formula; space group; functional; result
VCr2InO6; No. 146; r2SCAN+U; average spin moment per V atom including induced moments 2 Bohr magnetons
C22H16N2O14; No. 2; r2SCAN+rVV10; "elastic constant C11 26.6 GPa; elastic constant C12 18.1 GPa; elastic constant C13 7.4 GPa; elastic constant C22 31.5 GPa; elastic constant C23 18.9 GPa; elastic constant C33 53.8 GPa"
Co2LaSiC; No. 63; r2SCAN; "average QTAIM charge of La 1.60 e; average QTAIM charge of Co -0.09 e; average QTAIM charge of Si -0.27 e; average QTAIM charge of C -1.14 e"
AlCu3Ca2; No. 194; r2SCAN; "Drude plasma energy ħΩ_p 3.97 eV; root mean square (RMS) electron velocity on the Fermi surface 4.65 ×10⁵ m/s; bulk resistivity × electron mean free path 16.4 ×10⁻¹⁶ Ω m²; lowest plasma frequency ω_p 3.44 eV; highest plasma frequency ω_p in any direction 4.86 eV; resistivity × MFP along the best axis 11.1 ×10⁻¹⁶ Ω m²"
AlGa3Zn4La2; No. 115; r2SCAN; volume 19.5 Å3/atom
Ba2LaGaSe5; P-1; HSE06; calculated band gap E_g 2.53 eV
Bi2InZr4; No. 122; r2SCAN; "zirconium 4d occupation number per atom 3.1; barycentre of the filled part of the Zr 4d band referenced to the Fermi energy -1.70 eV; indium 5s occupation number per atom 1.2; barycentre of the filled part of the In 5s band referenced to the Fermi energy -5.99 eV; indium 5p occupation number per atom 2.5; barycentre of the filled part of the In 5p band referenced to the Fermi energy -1.98 eV"
La2C; No. 64; r2SCAN+rVV10; volume 27.5 Å3/atom
PtRuMn6; No. 123; r2SCAN; "reflectance (λ = 450 nm) 56 %; reflectance (λ = 550 nm) 59 %; reflectance (λ = 633 nm) 59 %; reflectance (λ = 650 nm) 59 %"
TlNaFr2I6; No. 225; r2SCAN+rVV10; highest zero-field quadrupole resonance frequency of the I nuclei 221 MHz
CsHgBr3; Pm-3m; r2SCAN+rVV10; "ratio of absorption cross-section to particle volume for a small sphere suspended in water at wavelengths of 400 to 700 nm 6.1 μm²/μm³; ratio of absorption cross-section to particle volume for a small sphere suspended in water at wavelengths of 700 to 1350 nm 3.0 μm²/μm³"
TaPd2Zn; P4/mmm; r2SCAN; "ratio of absorption cross-section to particle volume for a small sphere suspended in water at wavelengths of 400 to 700 nm 19 μm²/μm³; ratio of absorption cross-section to particle volume for a small sphere suspended in water at wavelengths of 700 to 1350 nm 4.5 μm²/μm³"
TaGa2SbO8; No. 65; r2SCAN shifted to the HSE06 gap; "static index of refraction (electronic only) 2.02; optical permittivity ε_opt 4.09; refractive index n (λ = 589 nm) 2.06; Δn(λ → ∞) 0.150; optical birefringence at 589 nm 0.160; Abbe number (ν_d) 35"
TiRhIn; P4/mmm; r2SCAN; ΔE_f -0.56 eV atom⁻¹
Bi5Os2O12; C2/m; r2SCAN; magnitude of the spin contribution to the osmium magnetic moment in the presence of SOC 0.57 Bohr magnetons
Mn3NiZn2O8; No. 12; r2SCAN+U; total magnetic moment per atom 0.64 μB per atom
In3Pt3La; No. 176; r2SCAN; "average QTAIM charge of La 1.73 e; average QTAIM charge of Pt -1.14 e; average QTAIM charge of In 0.57 e"
Zn5Mg6Sr3; No. 59; r2SCAN; "Zn–Zn nearest-neighbor distance 2.59 Å; Mg–Zn nearest-neighbor distance 2.79 Å; Sr–Zn nearest-neighbor distance 3.29 Å"
AlCa2O3Br; No. 129; HSE06; calculated band gap E_g 5.77 eV
Cu2(PO4)(OH); P21/c; r2SCAN; "m*_DOS (electrons) 8.1 m_e; effective DOS N_c (T = 300 K) 5.8e+20 cm^-3; ΔE to next CB (same spin) 0.00 eV; effective mass (holes) 6.7 m_e; density-of-states mass m_d* for holes 5.9 m_e; N_v at room temperature 3.6e+20 cm^-3"
RuMgSr2O6; No. 225; r2SCAN; "magnetic moment at the Ru site 1.07 Bohr magnetons; magnetic moment at the O site 0.07 Bohr magnetons"
Ru2CaSiP; No. 107; r2SCAN; "Drude plasma energy ħΩ_p 4.01 eV; root mean square (RMS) electron velocity on the Fermi surface 4.29 ×10⁵ m/s; bulk resistivity × electron mean free path 14.3 ×10⁻¹⁶ Ω m²; lowest plasma frequency ω_p 3.90 eV; highest plasma frequency ω_p in any direction 4.21 eV; resistivity × MFP along the best axis 12.1 ×10⁻¹⁶ Ω m²"
Mo2RuS4; No. 2; r2SCAN+SOC; electronic band gap at the r2SCAN+SOC level 0.68 eV
SnMnOCl2; No. 63; r2SCAN+U+rVV10; volume 20.5 Å3/atom
InF (indium(I) fluoride); No. 57; r2SCAN+rVV10; "average QTAIM charge of In 0.83 e; average QTAIM charge of F -0.83 e"
AgCu2Ca2; No. 127; r2SCAN; bulk elastic modulus 49 GPa
Fe2MnGe; Fm-3m; r2SCAN; electronic DOS at the Fermi energy 0.58 per eV per atom
Pd5Mg2Si3; No. 36; r2SCAN; "palladium 4d occupation number per atom 9.4; barycentre of the filled part of the Pd 4d band referenced to the Fermi energy -3.94 eV; silicon 3p occupation number per atom 3.1; barycentre of the filled part of the Si 3p band referenced to the Fermi energy -4.08 eV"
AlCrGe; No. 43; r2SCAN; "chromium 3d occupation number per atom 5.2; barycentre of the filled part of the Cr 3d band referenced to the Fermi energy -2.17 eV; aluminum 3p occupation number per atom 2.1; barycentre of the filled part of the Al 3p band referenced to the Fermi energy -4.72 eV; germanium 4s occupation number per atom 1.3; barycentre of the filled part of the Ge 4s band referenced to the Fermi energy -8.85 eV"
Mo4Co5Na2O16Cl4; No. 2; r2SCAN+U; "principal component of the electric field gradient at the sodium site -1.07 ×10²¹ V/m²; asymmetry parameter of the electric field gradient at Na 0.23; magnitude of the Na quadrupole coupling constant 2.70 MHz; highest zero-field quadrupole resonance frequency of the Na nuclei 1.36 MHz"
Ga3Ta2Hf4C3; No. 15; r2SCAN; worst-axis resistivity scaling figure of merit ρ_0 × λ 31.7 ×10⁻¹⁶ Ω m²
SnZn5Y2; No. 63; r2SCAN; "tin 5p occupation number per atom 3.6; barycentre of the filled part of the Sn 5p band referenced to the Fermi energy -2.52 eV"